Crystal  Space group  System  Functional  Calculated widest band gap in the vicinity of the Fermi level [eV]  Calculated E$_{LUMO}$ − E$_{HOMO}$ [eV]  expt.
AlGa$_{3}$As$_{4}$  P2$_{1}$, No. 4  $\mathrm{Zn_{Ga}}$ defect (site 3 of 3), 1 in 12  hybrid DFT (HSE06)  0.210  0.000  Ga0.75Al0.25As (alloy, F-43m): band gap = 1.81 eV (film, 300 K, direct, reflectivity)
Hg$_{3}$S$_{2}$F$_{2}$  I2$_{1}$3, No. 199  -  B1WC  3.175  3.175  -
HgCu$_{2}$SiS$_{4}$  Pmn2$_{1}$, No. 31  -  sX-LDA  1.730  1.730  -
Sb2SnSe5  P1  -  HSE06+D3(BJ)  2.119  2.119  -